{"compound": "VNiPt₂", "space_group": "Pmmn, orthorhombic", "system": "(121) face, no spin", "method": "DFT (r2SCAN)", "work function [eV]": 5.11}
{"compound": "CuAl2-type diiron boride", "system": "(310) face", "experiment": "Fe2B (I4/mcm): work function = 3.3 eV", "method": "DFT (r2SCAN)", "work function [eV]": 4.40}
{"compound": "LaIr₂InN", "space_group": "Cmcm, orthorhombic", "system": "(041) face", "method": "DFT (r2SCAN)", "work function [eV]": 3.53}
{"compound": "Sr₂Zn₃In₅", "space_group": "Ibam, orthorhombic", "system": "(120) face", "method": "DFT (r2SCAN)", "work function [eV]": 3.77}
{"compound": "Hf5Ge3", "space_group": "P63/mcm", "system": "(0001) surface", "method": "DFT (r2SCAN)", "work function [eV]": 3.44}
{"compound": "GdCu₅In", "space_group": "R-3m, rhombohedral", "system": "(01-15) face", "method": "DFT (r2SCAN)", "work function [eV]": 3.85}
{"compound": "LuNi", "space_group": "Pm-3m, cubic", "system": "(211) face, no spin", "method": "DFT (r2SCAN)", "work function [eV]": 3.17}
{"compound": "ScTiGa₄", "space_group": "I-4m2, tetragonal", "system": "(114) face", "method": "DFT (r2SCAN)", "work function [eV]": 4.20}
{"compound": "C11b TaNi₂", "system": "(001) face, no spin", "method": "DFT (PBEsol)", "work function [eV]": 5.14}
{"compound": "FeRh₂Zn", "space_group": "I4/mmm, tetragonal", "system": "(100) face", "method": "DFT (r2SCAN)", "work function [eV]": 4.71}
{"compound": "PtGa", "space_group": "P213", "system": "(210) surface", "method": "DFT (r2SCAN)", "work function [eV]": 4.80}
{"compound": "Cs₄Zr₁₅C₁₂S₆", "space_group": "P-3, trigonal", "system": "(0001) face", "method": "r2SCAN+rVV10", "work function [eV]": 2.06}
{"compound": "Zr2W3Os", "space_group": "R-3m", "system": "(01-15) surface", "method": "DFT (r2SCAN)", "work function [eV]": 4.03}
{"compound": "La₂NiGa₂", "space_group": "Cmcm, orthorhombic", "system": "(150) face, no spin", "method": "DFT (r2SCAN)", "work function [eV]": 3.13}
{"compound": "TiSeS", "space_group": "P2₁/m, monoclinic", "system": "(001) face", "method": "r2SCAN+rVV10", "work function [eV]": 5.73}
{"compound": "WSe", "space_group": "P6₃/m, hexagonal", "system": "(11-20) face", "method": "DFT (r2SCAN)", "work function [eV]": 5.44}
{"compound": "SnTe₃", "space_group": "P4/mmm, tetragonal", "system": "(210) face", "method": "r2SCAN+rVV10", "work function [eV]": 4.49}
{"compound": "LiPd₂Al₃", "space_group": "P-3m1, trigonal", "system": "(01-12) face", "method": "DFT (r2SCAN)", "work function [eV]": 3.96}
{"compound": "Bi₄Cu₄O₄S₅", "space_group": "I4/mmm, tetragonal", "system": "(001) face", "method": "r2SCAN+rVV10", "work function [eV]": 6.34}
{"compound": "SnGe₂", "space_group": "P-3m1, trigonal", "system": "(10-11) face", "method": "DFT (r2SCAN)", "work function [eV]": 4.87}
{"compound": "PdPtCdPb", "space_group": "Cmcm", "system": "(131) surface", "method": "DFT (r2SCAN)", "work function [eV]": 4.42}
{"compound": "V₃NiO", "space_group": "Cmcm, orthorhombic", "system": "(130) face, no spin", "method": "DFT (r2SCAN)", "work function [eV]": 4.15}
{"compound": "TaWSi₃P", "space_group": "Amm2, orthorhombic", "system": "(010) face", "method": "DFT (r2SCAN)", "work function [eV]": 4.24}
{"compound": "Zr₂IrPtAuHg", "space_group": "Amm2, orthorhombic", "system": "(010) face", "method": "DFT (r2SCAN)", "work function [eV]": 4.36}
{"compound": "TaHg2Ga", "space_group": "P4/mmm", "system": "(100) surface", "method": "DFT (r2SCAN)", "work function [eV]": 3.59}
{"compound": "La₂ON", "space_group": "R-3m, rhombohedral", "system": "(10-17) face", "method": "DFT (r2SCAN)", "work function [eV]": 2.05}
{"compound": "LiCuAl", "space_group": "P3m1, trigonal", "system": "(11-20) face", "method": "DFT (PBEsol)", "work function [eV]": 3.86}
{"compound": "SrNiIn4", "space_group": "Cmcm", "system": "(150) surface, no spin", "method": "DFT (r2SCAN)", "work function [eV]": 3.66}
{"compound": "Hf₂MnAl₃", "space_group": "R-3m, rhombohedral", "system": "(11-23) face", "method": "DFT (r2SCAN)", "work function [eV]": 4.11}
{"compound": "ThZrBi", "space_group": "I4/mmm, tetragonal", "system": "(116) face", "method": "DFT (PBEsol)", "work function [eV]": 3.33}
{"compound": "Re₃Co", "space_group": "R-3m, rhombohedral", "system": "(10-11) face", "method": "DFT (r2SCAN)", "work function [eV]": 4.76}
{"compound": "MgPt2Al2", "space_group": "P-3m1", "system": "(11-20) surface", "method": "DFT (r2SCAN)", "work function [eV]": 4.28}